First-principles data

When the reaction Hf(NEtMe)4 → Hf(NEtMe)3* + NEtMe* (with further changes of bonds; Hf(NEtMe)4 = tetrakis(ethylmethylamido)hafnium) on hydroxylated (-111) surface of monoclinic HfO2 with terminal and bridging OH coverages of 2.3 and 2.3 nm⁻², respectively (1.31 nm² cell) is calculated with r2SCAN+rVV10 (remark: this method missed its lab check on barriers; crowded by its periodic images), the barrier height measured from the adsorbed state is 0.74 eV and the transition-state energy relative to the separated reactants is -1.76 eV.